At the r2SCAN+rVV10 level, tetrakis(ethylmethylamido)hafnium adsorbed on a full inhibitor layer of pyridine (bound by pyridine → pyridine*; 2.5 per nm²) on bare Ru(0001) surface (1.57 nm² supercell) (remark: not checked against measurements) shows a molecular adsorption energy (negative if bound) of -1.06 eV. According to transition-state theory on rev-vdW-DF2//r2SCAN+rVV10, the reaction N-H* + RuO4 → N-RuO3(OH)* (with one of the surface's N pulled off it and onto the Ru in the product's settled form) on aminated monoclinic HfO2(001) with 3.8 × 10¹⁴ cm⁻² bridging NH2 and 3.8 × 10¹⁴ cm⁻² bridging OH (1.06 nm² supercell, gas pressure 10 Pa) (remark: this method missed its lab check on sticking probabilities; includes a rearrangement of the surface; the product can fall back, so it assumes a further step that takes 1 s; the slab has a lower form) has a log10 of the net rate per site in s⁻¹, ignoring competing reactions (150 °C) of -9.0, a log10 of the net rate per site in s⁻¹, ignoring competing reactions (250 °C) of -7.2, a log10 of the net rate per site in s⁻¹, ignoring competing reactions (350 °C) of -7.2 and a log10 of the net rate per site in s⁻¹, ignoring competing reactions (450 °C) of -7.8. According to r2SCAN+rVV10, the reaction [C4H7O]* + Mo(CO)6 → [C4H7O]Mo(CO)5* + CO at a full inhibitor layer of butanal (bound by butanal → C4H7O* + ½ H2; 5.6 per nm²), less one molecule per cell, on clean TiN(100) surface (1.78 nm² supercell) (remark: not checked against measurements; an unconfirmed saddle) has a transition-state energy (relative to the separated reactants) of 1.44 eV and an activation barrier (from the adsorbed state) of 2.01 eV. According to transition-state theory on optB88-vdW//r2SCAN+rVV10, the reaction HfCl4 → HfCl3* + Cl* at a full inhibitor layer of diethyl disulfide (bound by Et2S2 → 2 C2H5S*; 2.7 per nm²) on bare Cu(111) surface (1.48 nm² supercell, gas pressure 10 Pa) (remark: not checked against measurements; an unconfirmed saddle; the inhibitors move aside, over an unknown barrier; the product can fall back, so it assumes a further step that takes 1 s; with estimated vibrations) has a log10 of the net rate per site in s⁻¹, ignoring competing reactions (150 °C) of -9.0, a log10 of the net rate per site in s⁻¹, ignoring competing reactions (250 °C) of -9.6 and a log10 of the net rate per site in s⁻¹, ignoring competing reactions (350 °C) of -10.0. At the optB88-vdW//r2SCAN+rVV10 level, TiI4 adsorbed on a full inhibitor layer of (dimethylamino)trimethylsilane (bound by SiMe3(NMe2) + H* → SiC3H9* + C2H7N; 2.8 per nm²), less one molecule per cell, on a-SiO2 with an OH site density of 4.1 sites/nm² (1.45 nm² supercell) (remark: not checked against measurements; one patch of a glass that a learned potential made; the slab has a lower form) shows a molecular adsorption energy (negative if bound) of -0.77 eV. According to transition-state theory on r2SCAN+rVV10, the reaction SiH(NMe2)3 → Si(NMe2)3* + H* (SiH(NMe2)3 = tris(dimethylamino)silane) at a full inhibitor layer of butanethiol (bound by BuSH → C4H9S* + ½ H2; 6.1 per nm²) on bare W(110) surface (1.48 nm² supercell, gas pressure 10 Pa) (remark: not checked against measurements; from a constrained structure, not a true saddle; the inhibitors move aside, over an unknown barrier; with estimated vibrations) has a Arrhenius activation energy of the reaction from the adsorbed state (250 °C) of 7.57 eV, a log10 of the prefactor of the reaction from the adsorbed state in s⁻¹ (250 °C) of 10.3, a log10 of the rate constant of the reaction from the adsorbed state in s⁻¹ (250 °C) of -62.6 and a log10 of the reaction probability per collision (250 °C) of -77.7.